DFT results

Within r²SCAN+rVV10, tin(IV) selenide [R3̄m, rhombohedral] (at 300 kelvin) is found to have a median group velocity of heat-carrying phonons along the direction of lowest thermal conductivity of 1.4 km s⁻¹ and a median lifetime of heat-carrying phonons along the direction of lowest thermal conductivity of 93 ps.
ZnPrSbO [P4/nmm, tetragonal] was studied in r²SCAN, where its average phonon frequency of the Pr atoms equals 126 cm^-1, its average phonon frequency of the Zn atoms equals 120 cm^-1, its average phonon frequency of the Sb atoms equals 110 cm^-1 and its average phonon frequency of the O atoms equals 374 cm^-1.
zinc tin arsenide [P4̄m2, tetragonal] was studied in HSE06 + SOC, where its thermoelectric power of the undoped crystal parallel to the a axis at room temperature equals -519 μV K⁻¹, its thermoelectric power of the undoped crystal parallel to the a axis at 600 K equals -298 μV K⁻¹, its thermoelectric power of the undoped crystal parallel to the a axis at 900 K equals -211 μV K⁻¹, its Seebeck coefficient S_c of the undoped material at room temperature equals -537 μV K⁻¹, its Seebeck coefficient S_c of the undoped material at 600 K equals -277 μV K⁻¹ and its Seebeck coefficient S_c of the undoped material at 900 K equals -177 μV K⁻¹.
TiCr₅Ga₂ intermetallic [P4̄m2, tetragonal] was studied in r²SCAN (remark: without LO-TO splitting), where its highest phonon wavenumber at q = 0 (without LO–TO splitting) equals 293 cm^-1.
Mobile electrons in AgY₂P₂O [C2/m, monoclinic] was studied in HSE06 + SOC, where its maximum PF/τ at room temperature equals 8.1 ×10¹⁰ W/(m K² s), its maximum PF/τ at 600 K equals 16 ×10¹⁰ W/(m K² s) and its maximum PF/τ at 900 K equals 23 ×10¹⁰ W/(m K² s).
the zinc nickel aluminum oxide ZnNiAlO₄ [C2/c, monoclinic] (at 600 kelvin) was studied in r²SCAN+U, where its lattice thermal conductivity along the a axis within a single 100 nm grain equals 8.0 W/mK, its phonon thermal conductivity in the b direction inside one 100 nm grain equals 7.3 W/mK and its c-axis lattice thermal conductivity of a single 100 nm grain equals 7.7 W/mK.
Within HSE, the S 2p3/2 core level of barium copper indium sulfide BaCu₃InS₄ [Ama2, orthorhombic] is found to have a binding energy relative to the valence band maximum of 160.97 eV.
Within r²SCAN, lithium disilicate [Pbcn, orthorhombic] (at 300 kelvin) is found to have a lattice thermal conductivity along the a axis of 8.0 W/mK, a b-axis lattice thermal conductivity of 10 W/mK and a κ_L,c of 7.1 W/mK.
Within r²SCAN, Ca(HSeO3)2·H2O [P-1] (at 300 K) is found to have a wavenumber below which vibrational modes carry 50% of the heat current of 46 cm^-1 and a wavenumber below which vibrational modes carry 90% of the heat current of 102 cm^-1.
Holes in ZnPo [F-43m] was studied in HSE06 + SOC, where its maximum PF/τ at room temperature equals 3.6 ×10¹⁰ W/(m K² s), its maximum PF/τ at 600 K equals 10 ×10¹⁰ W/(m K² s) and its maximum PF/τ at 900 K equals 20 ×10¹⁰ W/(m K² s).
WBa₂O₃F₄ [Cc, monoclinic] was studied in r²SCAN, where its formation energy from the elements equals -3.46 eV atom⁻¹.
the barium niobium oxide BaNb₈O₁₄ [Pbam, orthorhombic] (at 300 kelvin) was studied in r²SCAN, where its lattice thermal conductivity along the a axis within a single 100 nm grain equals 2.9 W/mK, its phonon thermal conductivity in the b direction inside one 100 nm grain equals 3.8 W/mK and its c-axis lattice thermal conductivity of a single 100 nm grain equals 4.8 W/mK.
the sodium terbium sulfide NaTbS₂ [R3̄m, rhombohedral] (at 600 kelvin) was studied in r²SCAN, where its median phonon group velocity (heat-carrying modes, κ_max direction) equals 1.7 km s⁻¹ and its median phonon scattering time for heat-carrying modes in the direction of best heat conduction equals 3.5 ps.
Within r²SCAN+U+rVV10, cesium manganese tribromide [P6₃/mmc, hexagonal] is found to have a formation energy relative to the convex hull of 0.0 meV per atom and a mass per unit volume of 4.45 g/cm3. Measurements on it find a density of 4.3 g/cm³ (CsNiCl3 type, 298 K, pycnometry).
Within r²SCAN, AlZnON [Pmc2₁, orthorhombic] is found to have an electron-phonon contribution to the band gap temperature coefficient at room temperature (fixed lattice) of -0.43 meV/K, an electron-phonon zero-point renormalization of the band gap (fixed lattice) of -287 meV and a vibrational correction to the static bandgap at room temperature without lattice expansion of -357 meV.
Within r²SCAN, the lithium ruthenium fluoride LiRuF₆ [R3̄, rhombohedral] is found to have a phonon free energy at 50 K of 59 meV per atom, a phonon free energy at 100 K of 56 meV per atom, a phonon free energy at 200 K of 45 meV per atom, a phonon free energy at 298 K of 25 meV per atom, a phonon free energy at 600 K of -74 meV per atom and a phonon free energy at 1000 K of -260 meV per atom.